TlNb6Te3S5 (space group No. 174) / r²SCAN+rVV10 / density 7.20 g/cc / E_hull (compound itself excluded from the hull) 22 meV per atom / cohesive energy (E_coh) 5.37 eV/atom / Fermi-level density of states 0.28 per eV per atom
intermetallic ThNiAl (space group No. 189) / r2SCAN meta-GGA / density 9.10 g/cc / E_hull (compound itself excluded from the hull) -55 meV per atom / cohesive energy (E_coh) 5.33 eV/atom / Fermi-level density of states 0.37 per eV per atom
samarium silver arsenide (SmAgAs2) (space group No. 62) / r2SCAN meta-GGA / density 7.94 g/cc / E_hull (compound itself excluded from the hull) 4 meV per atom / Fermi-level density of states 0.12 per eV per atom
titanium niobium boride (Ti3Nb2B6) (space group No. 65) / r2SCAN meta-GGA / density 5.77 g/cc / E_hull (compound itself excluded from the hull) 0 meV per atom / cohesive energy (E_coh) 6.77 eV/atom / Fermi-level density of states 0.30 per eV per atom